Ta substituting for Ti (site 2 of 2) in Ti3SnC (C2/m) (1 in 18) was studied in optB88-vdW (remark: doubtful: it includes the strain energy of another functional's geometry), where its ΔE_sub equals 0.94 eV.
Within HSE, vanadium substituting for chromium in monoclinic MoCrY2CSi2 (Cm) (1 of 4 replaced) is found to have a ΔE_sub of -1.61 eV.
Within GGA-PBEsol, In substituting for Ga in La2Cu2Ga (P4/mbm) (1 in 6) is found to have a ΔE_sub of -0.16 eV.
Ag substituting for Ni in BaNiSnGe2 (I4mm) (1 in 5) was studied in HSE, where its ΔE_sub equals 0.25 eV.
Within HSE, Nb_Sc in tetragonal MoSc2Si2 (P4/mbm) (1 of 12 replaced) is found to have a ΔE_sub of 0.05 eV.
Pd substituting for Pb in galena (PbS) (Fm-3m) (1 in 16) was studied in optB88-vdW (remark: doubtful: it includes the strain energy of another functional's geometry), where its ΔE_sub equals 2.49 eV.
Zn_Cu in tetragonal CuPd6Pt (P4/mmm) (1 of 4 replaced) was studied in r²SCAN, where its ΔE_sub equals -1.24 eV.
Within MACE-MPA-0 (machine-learned potential), Y_Ca (site 2 of 2) in orthorhombic Pd3CaSi2 (Imm2) (1 of 6 replaced) is found to have a ΔE_sub of -0.21 eV.